DFT results

Crystal, Symmetry, System, Method, Unit cell dimension a [Å], Unit-cell parameter c [Å], Mean dopant–neighbour distance over the 4 closest atoms [Å], Change in average atomic volume [%]
ordered GaP0.5As0.5, "R3m, #160", "C-for-As substitution (CAs) (site 1 of 2), 1 out of 8", DFT (PBEsol), 3.868, 38.05, 2.031, -3.848